DFT results

According to BLYP, Zn2ZrTi2SnO10 (Cm) (remark: doubtful: it includes the strain energy of another functional's geometry) has an excess enthalpy over a mechanical mixture of Cm Zn2ZrTi3O10 and Cm Zn2ZrSn3O10 of 23.44 meV/atom.